First-principles data

## MnIrP (Pnma)
r²SCAN results
mean Bader basin volume (Mn): 10.4 Å³
mean Bader basin volume (Ir): 17.3 Å³
mean Bader basin volume (P): 13.6 Å³